r2SCAN meta-GGA gives the Ge_Cu substitutional defect at the (112) symmetric [1-10]-tilt grain boundary in θ-CuAl2 (most stable site, one solute atom per 0.83 nm²) a smallest Ge-Cu spacing around the Ge solute of 2.45 Å, a smallest Ge-Al spacing around the Ge solute of 2.56 Å, a Bader charge on the Ge solute atom of -1.50 e and a volume of the Voronoi polyhedron around the Ge solute of 15.4 Å³.